Calculated properties

Al3PtRu2 in P4/mmm, tetragonal by PET-OMat-S (machine-learned potential) => shear modulus (Hill average) 93.04 GPa, Young's modulus (Hill average) 240.2 GPa, elastic constant C11 285.7 GPa, elastic constant C12 161.5 GPa, elastic constant C13 124.7 GPa, elastic constant C33 332.2 GPa
Li2RbPSe2S2 in Fmm2 by GGA-PBEsol => shear modulus (Hill average) 12.94 GPa, Young's modulus (Hill average) 33.50 GPa, highest zone-centre vibration of the computed cell 533.9 cm⁻¹, energy of mixing from Li2RbPS4 and Li2RbPSe4 in the I-42m structure 3.916 meV/atom, Poisson's ratio (Hill average) 0.295, longitudinal speed of sound in a polycrystal 3.770 km/s
La3ScS4 in Cmmm by PET-OMAD-S (machine-learned potential) => shear modulus (Hill average) 30.01 GPa, Young's modulus (Hill average) 81.92 GPa, Poisson's ratio (Hill average) 0.365, longitudinal speed of sound in a polycrystal 5.108 km/s, transverse speed of sound in a polycrystal 2.357 km/s, elastic Debye temperature 279.4 K
KLiCdS2 in P3m1 by PET-MAD-S 1.6 (machine-learned potential) => shear modulus (Hill average) 20.56 GPa, Young's modulus (Hill average) 52.01 GPa, elastic constant C11 66.00 GPa, elastic constant C12 25.46 GPa, elastic constant C13 22.18 GPa, elastic constant C33 60.66 GPa
SnPbSSe in P2_1/m, monoclinic by PET-OMAD-S (machine-learned potential) => shear modulus (Hill average) 24.24 GPa, Young's modulus (Hill average) 62.91 GPa, Poisson's ratio (Hill average) 0.297, longitudinal speed of sound in a polycrystal 3.472 km/s, transverse speed of sound in a polycrystal 1.864 km/s, elastic Debye temperature 209.2 K
PtNaRbH2 in R3m, rhombohedral by GGA-PBEsol => shear modulus (Hill average) 4.62 GPa, Young's modulus (Hill average) 12.37 GPa, elastic constant C11 24.04 GPa, elastic constant C12 13.99 GPa, elastic constant C13 7.42 GPa
Zn4BeS4Te in R3m, rhombohedral by PET-MAD-S 1.6 (machine-learned potential) => shear modulus (Hill average) 33.75 GPa, Young's modulus (Hill average) 87.31 GPa, elastic constant C11 114.1 GPa, elastic constant C12 50.79 GPa, elastic constant C13 40.60 GPa, elastic constant C33 143.8 GPa
K2NbSbO6 in Fm-3m by PET-OMAD-S (machine-learned potential) => shear modulus (Hill average) 110.7 GPa, Young's modulus (Hill average) 271.7 GPa, elastic constant C11 364.3 GPa, elastic constant C12 67.13 GPa, elastic constant C44 90.75 GPa, Poisson's ratio (Hill average) 0.228
InTlH2S2 in P-1, triclinic by MACE-MPA-0+D3(BJ) (machine-learned potential) (remark: doubtful: it relaxed to a cell whose proportions differ from the given one's by over 8%) => shear modulus (Hill average) 5.88 GPa, Young's modulus (Hill average) 15.55 GPa, highest zone-centre vibration of the computed cell 4162 cm⁻¹, Poisson's ratio (Hill average) 0.323
Ga2Ni5Fe in I4/mmm, tetragonal by PET-OMat-S (machine-learned potential) => shear modulus (Hill average) 66.93 GPa, Young's modulus (Hill average) 175.7 GPa, highest zone-centre vibration of the computed cell 289.9 cm⁻¹, Poisson's ratio (Hill average) 0.312, longitudinal speed of sound in a polycrystal 5.296 km/s, transverse speed of sound in a polycrystal 2.766 km/s
ZnAu3 in P-6m2, hexagonal by MACE-MPA-0 (machine-learned potential) => shear modulus (Hill average) 20.78 GPa, Young's modulus (Hill average) 58.86 GPa, elastic constant C11 128.2 GPa, elastic constant C12 102.9 GPa, elastic constant C13 106.2 GPa, elastic constant C33 187.9 GPa
Sn3HgPb2S6 in C2/m, monoclinic by SevenNet-l3i5 (machine-learned potential) => shear modulus (Hill average) 11.52 GPa, Young's modulus (Hill average) 29.24 GPa, Poisson's ratio (Hill average) 0.269, longitudinal speed of sound in a polycrystal 2.469 km/s, transverse speed of sound in a polycrystal 1.389 km/s, elastic Debye temperature 153.4 K
RhMgKCl6 in P312, trigonal by GGA-PBEsol => shear modulus (Hill average) 9.41 GPa, Young's modulus (Hill average) 24.42 GPa, elastic constant C11 44.64 GPa, elastic constant C12 17.83 GPa, elastic constant C13 12.50 GPa
GaBa2SbO6 in Fm-3m, cubic by GGA-PBEsol => shear modulus (Hill average) 89.34 GPa, Young's modulus (Hill average) 224.3 GPa, elastic constant C11 234.3 GPa, elastic constant C12 112.2 GPa, elastic constant C44 115.3 GPa
CaAl2As2 in R-3m by GGA-PBEsol => shear modulus (Hill average) 39.48 GPa, Young's modulus (Hill average) 97.65 GPa, elastic constant C11 125.0 GPa, elastic constant C12 30.05 GPa, elastic constant C13 34.72 GPa, elastic constant C33 108.2 GPa
Al2SSe2 in Imm2, orthorhombic by PET-OMat-S (machine-learned potential) => shear modulus (Hill average) 16.97 GPa, Young's modulus (Hill average) 41.18 GPa, Poisson's ratio (Hill average) 0.213, longitudinal speed of sound in a polycrystal 3.805 km/s, transverse speed of sound in a polycrystal 2.298 km/s, elastic Debye temperature 258.0 K
ordered In0.8Ga0.2Sb in Imm2, orthorhombic by PET-OMAD-S+D3(BJ) (machine-learned potential) => shear modulus (Hill average) 21.14 GPa, Young's modulus (Hill average) 55.26 GPa, Poisson's ratio (Hill average) 0.307, Vickers hardness (empirical estimate) 3.192 GPa, longitudinal speed of sound in a polycrystal 3.591 km/s, transverse speed of sound in a polycrystal 1.895 km/s
GaV4Si in P4/mmm, tetragonal by SevenNet-l3i5 (machine-learned potential) => shear modulus (Hill average) 42.39 GPa, Young's modulus (Hill average) 114.8 GPa, elastic constant C11 170.7 GPa, elastic constant C12 129.6 GPa, elastic constant C13 100.2 GPa, elastic constant C33 183.8 GPa
Ba2AsI in R-3m by SG4 => shear modulus (Hill average) 14.15 GPa, Young's modulus (Hill average) 35.92 GPa, elastic constant C11 47.99 GPa, elastic constant C12 15.30 GPa, elastic constant C13 17.96 GPa
CuMoHf2 in Fm-3m, cubic by PET-OMAD-S (machine-learned potential) => shear modulus (Hill average) 55.59 GPa, Young's modulus (Hill average) 148.2 GPa, elastic constant C11 198.2 GPa, elastic constant C12 122.8 GPa, elastic constant C44 72.12 GPa, Poisson's ratio (Hill average) 0.333
CaGeF6 in Fm-3m by GGA-PBEsol => shear modulus (Hill average) 26.06 GPa, Young's modulus (Hill average) 68.70 GPa, elastic constant C11 162.7 GPa, elastic constant C12 13.15 GPa, elastic constant C44 10.45 GPa
PdSO4 in C2/c by GGA-PBEsol => shear modulus (Hill average) 12.06 GPa, Young's modulus (Hill average) 31.48 GPa, Poisson's ratio (Hill average) 0.304, longitudinal speed of sound in a polycrystal 3.318 km/s, transverse speed of sound in a polycrystal 1.759 km/s
Ca2Ag3Sn in R-3m by SevenNet-l3i5 (machine-learned potential) => shear modulus (Hill average) 16.61 GPa, Young's modulus (Hill average) 44.73 GPa, elastic constant C11 84.99 GPa, elastic constant C12 40.20 GPa, elastic constant C13 36.22 GPa, elastic constant C33 54.59 GPa
Pt8TaHf3 in Immm, orthorhombic by MACE-MPA-0 (machine-learned potential) => shear modulus (Hill average) 57.49 GPa, Young's modulus (Hill average) 156.5 GPa, highest zone-centre vibration of the computed cell 146.9 cm⁻¹, Poisson's ratio (Hill average) 0.361, longitudinal speed of sound in a polycrystal 3.803 km/s, transverse speed of sound in a polycrystal 1.773 km/s